Within LDA, the In_Ge defect (site 1 of 2) in HfGe2SiO8 (space group Pmmm) (1 in every 6 substituted) (remark: doubtful: the moment doesn't fit the electron count, so bands are partly filled on this k-mesh) is found to have a total magnetic moment per cell of 0.858 Bohr magnetons and a maximum local spin moment of 0.128 Bohr magnetons.